Computed values

Within GW (G₀W₀@PBE), tetragonal BaC2 is found to have a calculated band gap of 3.42 eV.
W3MoSi8 (C2/m, no. 12) (at p = 8 GPa) was studied in LDA, where its calculated band gap equals 0.00 eV.